Computed values

r2SCAN+rVV10 gives sodium manganese trichloride in R-3 a largest spin moment on one atom of 4.585 μB. HSE06 gives Li₃UO₄ in I4/mmm a largest spin moment on one atom of 1.075 μB.